{"formula": "cubic ruthenium monosilicide", "sg": "Pm-3m, No. 221", "case": "vacancy-mediated migration of Ta, occupying the Si lattice site, associated with a missing Si atom", "xc": "RPBE on r2SCAN geometries", "remark": "not checked against measurements; may not be converged with the cell's size", "solute–vacancy binding enthalpy at 0 K (positive when the pair is bound) [eV]": 0.36}